## Na3Sc2PuTe6 [C2/m]
DFT-HSE06 results
calculated energy gap: 1.6 eV